DFT results

Compound, Space group, System, Theory, Density of states within about 0.4 eV of the Fermi energy [states/eV per atom]
La6Sn2Te3S, "P-1, #2", "K_La (next to 2 S, 1 Sn and 3 Te), 1 in 18", BEEF-vdW, 0.486
MgNi4Sb, "F-43m, #216", "In_Mg, 1 in 4", DFT-LDA, 0.980
Cu2GeTe3, Cm, -, r2SCAN+SOC, 0.191
TiPt3Se8, "P2/m, #10", -, DFT-LDA, 0.328